First-principles data

DFT-PBEsol gives PrScSb (praseodymium scandium antimonide) [I4/mmm, #139] a ρ of 6.401 g/cm3, an average nearest-neighbour interatomic distance of 3.086 angstrom, a cell length a of 4.401 angstrom and a mean bond length between the Pr site and its 5 nearest neighbours of 3.234 angstrom.